Compound & Space group & Case & Functional & Remark & ¹¹⁵In HFC tensor principal value closest to zero [MHz] & Intermediate-magnitude principal value of the ¹¹⁵In hyperfine tensor [MHz] & A(¹¹⁵In) principal value (largest in magnitude) [MHz] \\
\hline
bixbyite In2O3 & Ia-3 & Co on In's site, charge 0, spin 2, on the In site with 6 O at a mean 2.18 Å, about S6 symmetry, nucleus: In with 6 O at 2.13 to 2.23 Å, 3.31 Å from the atom with the most spin, mean of 6 alike & hybrid DFT (HSE06) & the isotropic part lacks core polarization & -0.59 & -2.20 & -2.49 \\
monoclinic indium gallium zinc oxide & P2/m, monoclinic & Li atom occupying a Zn lattice site (Li(Zn)), Ga and Zn ordered in rows, charge +1, spin 1, about C1 symmetry, nucleus: In with 6 O at 2.15 to 2.26 Å, 3.09 Å from the atom with the most spin & hybrid DFT (HSE06) & the isotropic part lacks core polarization & -18.5 & -19.0 & -19.9 \\